DFT results

[HSE06 on r2SCAN geometries] amorphous InGaZnO4, In atom (bonded to 5 O and 1 H; to 6 O without the defect; 2.09 Å from the defect) at an O vacancy holding one H (charge +1; as H on metal; the missing O was bonded to 3 In and 1 Zn; nearest metals Zn at 1.8 Å, In at 2.2 Å, In at 2.3 Å, In at 2.5 Å and Zn at 3.0 Å) (remark: such values missed their lab check, which had only other elements; a learned potential made the glass): C_Q(¹¹⁵In) = -235 MHz